DFT results

When O* on the Pt monolayer of Pt/Os/Ru(0001) with +5.5% applied strain is calculated with the mean of r2SCAN and BEEF-vdW, the adsorption energy of atomic oxygen at 1/4 monolayer coverage is -0.848 eV, the differential O chemisorption energy (1/4 → 1/2 ML) is -0.513 eV, the differential O chemisorption energy (1/2 → 1 ML) is 0.505 eV, the perpendicular O vibrational frequency at 1/4 ML is 412 cm-1 and the surface–subsurface layer swap energy with adsorbed O is 0.010 eV/atom.
We ran OrbMol (a learned potential, on PBE0 structures) on the insertion of SiH(OH) into H3Si-SiH2Cl and found that its ΔE‡_ins is 24.47 kJ mol⁻¹, its reaction energy ΔE is -157.47 kJ mol⁻¹ and its singlet–triplet separation of the inserting reagent is 178.46 kJ mol⁻¹.
When B hopping along Si⁰-Ge(for Si²⁺)-O at a Si(001)/SiO2 interface, model A (entry 32: Si-Si 2.36 Å, Si-O-Si 142°) at -5.0% strain is calculated with HSE, the energy of formation relative to the atom in the silicon crystal is 3.20 eV and the E_final − E_initial for the jump is -0.721 eV.
We ran r2SCAN (VASP, unrelaxed, k points: 3) on wide sample 5 of the contact of amorphous Ti0.50Si0.50 on silicon with Si replaced by As at plane 4, site 1 (4 Si neighbours) and found that its dopant segregation energy referenced to the bulk is -0.467 eV and its change in electron Schottky barrier height is -0.487 eV.
When O2 on the ruthenium (0001) surface at an oxygen coverage of 3/8 monolayer (oxygen placed away from the pair) is calculated with the mean of r2SCAN and BEEF-vdW, the activation barrier for dissociation of O2 is 0.00 eV, the O2 dissociative chemisorption energy is -4.03 eV and the φ of the starting surface before O2 is added is 5.73 eV.
We ran PET-MAD (a learned potential) on a Σ = 5 (310) copper grain boundary modeled in a 3-fold cell with sulfur segregated to the tight substitutional site and found that its segregation energy normalised per defect is -0.757 eV and its grain-boundary free volume is 0.502 Å.
When Si hopping along O-Si⁴⁺-O at a Si(001)/SiO2 interface, model B (around 1: Si-O-Si 123° and 150°) at -3.0% strain is calculated with HSE, the energy of formation relative to the atom in the silicon crystal is 4.51 eV, the E_final − E_initial for the jump is -0.837 eV and the migration barrier height ΔE_m is 0.455 eV.
We ran HSE06 (VASP, on a learned potential's structure) on a single Pb diffusion step at +4.2% strain across the O–Ge–O unit, with Ge in place of Si(IV), at the SiO2-on-Si(001) boundary (structural model A, around site 5, 131° and 146° Si–O–Si bridges) and found that its energy of formation relative to the atom in the silicon crystal is 1.16 eV and its E_final − E_initial for the jump is 0.141 eV.
When oxygen adsorbed on -3%-strained Mo(110) with a subsurface Tc layer is calculated with the mean of r2SCAN and BEEF-vdW, the adsorption energy of atomic oxygen at 1/4 monolayer coverage is -4.40 eV, the differential O chemisorption energy (1/4 → 1/2 ML) is -3.75 eV, the work-function change Δφ at 1/4 monolayer is -0.12 eV, the perpendicular O vibrational frequency at 1/4 ML is 506 cm-1 and the surface–subsurface layer swap energy with adsorbed O is 0.051 eV/atom.
We ran PET-MAD (a learned potential) on P hopping along NH(for O)-Si⁴⁺-O at a Si(110)/SiO2 interface, model C (around 30: Si-O-Si 156° and 147°) at -3.0% strain and found that its energy of formation relative to the atom in the silicon crystal is 4.37 eV and its E_final − E_initial for the jump is 0.862 eV.
When a (11-23) grain boundary in Ru with C at interstitial sites 1 and 2 is calculated with PET-MAD (a learned potential), the segregation energy normalised per defect is -1.04 eV, the grain boundary energy per unit area is 0.413 J m⁻² and the grain-boundary free volume is 0.503 Å.
When Na hopping along O-Bi(for Si⁴⁺)-NH(for O) in amorphous SiO2, model D (around 16: Si-O-Si 115° and 123°) is calculated with PET-MAD (a learned potential), the energy of formation relative to the atom in the silicon crystal is -5.37 eV and the E_final − E_initial for the jump is 1.05 eV.